DFT results

* beta-silicon nitride (P6_3/m), Vac_N–H_i center, Cs-symmetric defect, net charge -2: HSE06 at r2SCAN's lattice bond length H-Si (at the defect) 1.538 Å
* c-silicon, Au_Si–H_i center, Cs-symmetric defect, net charge 0: PBEsol at r2SCAN's lattice (remark: the ground state's spin is unsure) bond length H-Si (at the defect, 64-site cell, one k-point) 1.742 Å
* HfSiO4 (hafnium orthosilicate) (I4_1/amd), Vac_O–H_i center, Cs-symmetric defect, net charge +1: PBEsol at r2SCAN's lattice (remark: the H fills the vacancy) bond length H-Si (at the defect) 1.543 Å
* sinoite (disilicon dinitride oxide), Vac_N–H_i center, C1-symmetric defect with net charge -2: PBEsol at r2SCAN's lattice bond length H-Si (at the defect) 1.593 Å
* germanium-I, Si_Ge–H_i center, C_3v configuration in the -1 charge state, lattice constants fixed at measured values: DFT-r2SCAN (remark: the cell may be too small) bond length H-Si (at the defect, 64-site cell, one k-point) 1.554 Å, net spin moment 0 μB
* hexagonal gallium(III) nitride, Si_Ga–H_i center, Cs-symmetric defect, net charge 0: DFT-r2SCAN bond length H-Si (at the defect) 1.589 Å, net spin moment 0 μB
* zinc-blende SiGe, point defect H_i, ordered alloy phase, net charge +1, trigonal (C3v) defect symmetry: RPBE at r2SCAN's lattice bond length H-Si (at the defect, 64-site cell, one k-point) 1.560 Å
* 4H-silicon carbide (P6_3mc), Si_C–H_i center, 4H, q = -1, Cs symmetry: RPBE at r2SCAN's lattice bond length H-Si (the shortest at the defect) 1.575 Å